{"formula": "gas-phase formation of Hf(CH3O)4 and HF from Hf(CH3O)3F and CH3OH by protonolysis", "xc": "r²SCAN-D4//ωB97X-D3(BJ)", "remark": "the same calculation in ωB97M-V missed its lab check on activation energies; the saddle lies below the separated products", "298 K activation enthalpy for the singlet channel measured from the separated-reactant asymptote [kJ mol⁻¹]": -4.0}